Calculated properties

SrPd₂Al [Pmmn] by HSE06 (remark: doubtful: it includes the strain energy of another functional's geometry) => energy of formation -0.9 eV per atom
Ga₄Ge₂SeS [I4̄] by mBEEF (remark: doubtful: the cell isn't fully relaxed) => energy of formation -0.3 eV per atom
Ge₂Mg₂SeS₂Te [Cm] by r2SCAN => energy of formation -0.7 eV per atom
K₂Cu₃Ge₅O₁₄ [P1̄] by SevenNet-0 (machine-learned potential) => energy of formation -1.5 eV per atom